Ba2InAlO5 (P63/mmc), (10-10) surface, ending in half a plane of O over Ba3In2O2, 4 O and Ba2Al4O4, from the bulk band edges by HSE06 hybrid DFT => valence band maximum below the vacuum level 6.00 eV